compound  space group  method  remark  result
La2Br4ICl  Amm2  PBEsol  -  mean separation ⟨d⟩ between chlorine and its 2 closest neighbors 2.787 angstrom
Li4Cs2Br3Cl3  I222  HSE06  -  mean separation ⟨d⟩ between chlorine and its 2 closest neighbors 2.411 angstrom
V2Rb2Br5Cl  Amm2  r²SCAN  not the ground state  mean separation ⟨d⟩ between chlorine and its 2 closest neighbors 2.483 angstrom
InClBr2  Cm  HSE06+D3  -  mean separation ⟨d⟩ between chlorine and its 2 closest neighbors 2.551 angstrom
Sc2Lu2S4BrCl3  Fmm2  r²SCAN+D3(BJ)  -  mean separation ⟨d⟩ between chlorine and its 2 closest neighbors 2.538 angstrom
Hf2S4Br3Cl  P1  HSE06+D3  -  mean separation ⟨d⟩ between chlorine and its 2 closest neighbors 2.583 angstrom
SrH2PbO2Cl2  Cm  HSE06  -  mean separation ⟨d⟩ between chlorine and its 2 closest neighbors 2.739 angstrom
BiCdInBr2Cl4  C2  HSE06  -  mean separation ⟨d⟩ between chlorine and its 2 closest neighbors 2.694 angstrom; mean separation ⟨d⟩ between bromine and its 2 closest neighbors 2.826 angstrom
Rb3ICl2F6  C2/m  PBEsol  -  mean separation ⟨d⟩ between chlorine and its 2 closest neighbors 1.872 angstrom; mean separation ⟨d⟩ between iodine and its 2 closest neighbors 2.101 angstrom
RbPbSbBr2Cl4  C2  HSE06  -  mean separation ⟨d⟩ between chlorine and its 2 closest neighbors 2.788 angstrom; mean separation ⟨d⟩ between bromine and its 2 closest neighbors 2.932 angstrom
PbCsBr2Cl  Cmc2_1  HSE06  -  mean separation ⟨d⟩ between chlorine and its 2 closest neighbors 2.945 angstrom